compound	symmetry	theory	average volume per atom [Å3/atom]
sodium hafnate	C2/c	r2SCAN	12.2
Ba1 Li1 Nb1 O4	P4/nmm	r2SCAN	13.4